{"compound": "H2 on Si-terminated TaSi2(10-12) with 9.2 Cl atoms per nm² preadsorbed", "system": "slab area 1.53 × 10⁻¹⁴ cm² per cell", "method": "r2SCAN+rVV10//rev-vdW-DF2", "remark": "may include a further rebuilding of the surface; the layer is metastable; a rough estimate, and no saddle", "penetration barrier through the adlayer, relative to the gas-phase molecule [eV]": 0.62}